Simulation summary

Crystal	Space group	Theory	Result
CuCrO$_{2}$	P6$_{3}$/mmc	a learned potential, on slabs that it relaxed and DFT didn't	area-weighted surface energy of the Wulff shape (MLIP-relaxed slabs, no DFT relaxation) 1.58 J/m2; area fraction of the dominant facet family in the Wulff shape (MLIP-relaxed slabs, no DFT relaxation) 65 %; flatness of the Wulff construction from slabs optimized with a machine-learned interatomic potential and not with DFT 1; elongation of the equilibrium crystal shape from slabs relaxed with a machine-learned potential rather than DFT 1.607; sphericity Ψ of the Wulff construction from slabs optimized with a machine-learned interatomic potential and not with DFT 0.90
φ-Mn$_{3}$Al$_{10}$	-	r2SCAN	bulk modulus B$_{0}$ 102 GPa